{"compound": "rhombohedral ordered Sc0.5In0.5N", "space_group": "R-3m, #166", "method": "DFT-PBE", "harmonic average of the effective mass of holes over crystal directions [m_e]": 0.412, "G_VRH [GPa]": 101.1, "Hill-averaged Young's modulus [GPa]": 255.0, "C11 [GPa]": 356.3, "C12 [GPa]": 102.3}